DFT results

1. baddeleyite-type HfO₂, interstitial N, spin magnetic moments of 0 and 1 μB in charge states +3 and +2, respectively: DD-r²SCAN ΔQ (+3/+2) 2.67 amu^½ Å, ΔR_max between charge states +3 and +2 0.15 angstrom